monoclinic LaY2Ni4Zn2 (No. 12), titanium dopant on an yttrium site (Ti_Y), 1 out of 8 by HSE12s → density of states N(E) averaged over approximately E_F ± 0.4 eV 0.546 states/eV per atom
rhombohedral ZrTi3C3N (No. 160), neutral vacant titanium site (Vac_Ti) (site 3 of 3), supercell size: 32 atoms by revTPSS → density of states N(E) averaged over approximately E_F ± 0.4 eV 0.213 states/eV per atom
rhombohedral Pt3AuAs8 (No. 148) by LDA → density of states N(E) averaged over approximately E_F ± 0.4 eV 0.299 states/eV per atom
MoSi2-type Au2Al, tin dopant on an aluminum site (Sn_Al), 1 out of 16 by r2SCAN+SOC → density of states N(E) averaged over approximately E_F ± 0.4 eV 0.232 states/eV per atom
V5Mn6Ga (C2/m) by r2SCAN+rVV10 (remark: doubtful) → density of states N(E) averaged over approximately E_F ± 0.4 eV 0.522 states/eV per atom, degree of spin polarisation around E_F 8.23 %, largest local spin magnetic moment μ_spin 2.866 Bohr magnetons
tetragonal MnFeB2 (No. 109) by r2SCAN → density of states N(E) averaged over approximately E_F ± 0.4 eV 0.383 states/eV per atom, degree of spin polarisation around E_F -26.29 %, largest local spin magnetic moment μ_spin 2.329 Bohr magnetons
L10 AuCu (No. 123) by LDA (VWN) → density of states N(E) averaged over approximately E_F ± 0.4 eV 0.309 states/eV per atom
monoclinic Ni4Co4Si3Ge (No. 6) by PBEsol → density of states N(E) averaged over approximately E_F ± 0.4 eV 0.809 states/eV per atom
cubic WRu12 (No. 204) by mBEEF → density of states N(E) averaged over approximately E_F ± 0.4 eV 1.098 states/eV per atom
monoclinic Zr3Ir2NiZnAl2 (No. 8), tantalum dopant on a zirconium site (Ta_Zr) (site 1 of 2), 1 out of 9 by LDA → density of states N(E) averaged over approximately E_F ± 0.4 eV 0.555 states/eV per atom
triclinic LaAu9Zn3 (No. 2) by r2SCAN+D3(BJ)-ATM+SOC → density of states N(E) averaged over approximately E_F ± 0.4 eV 0.333 states/eV per atom
layered perovskite Sr2RuO4, chlorine dopant on an oxygen site (Cl_O) (next to 1 Ru), 1 out of 20 by PBEsol → density of states N(E) averaged over approximately E_F ± 0.4 eV 0.464 states/eV per atom